Simulation summary

Formula  Space group  System  Method  E_strained − E_unstrained [meV atom⁻¹]  Shearing stress (τ) [GPa]
rhombohedral LiMgH3 (lithium magnesium hydride)  R3c  [11-20]–[1-100] shear strain: +2.25%  DFT-LDA  0.490  0.784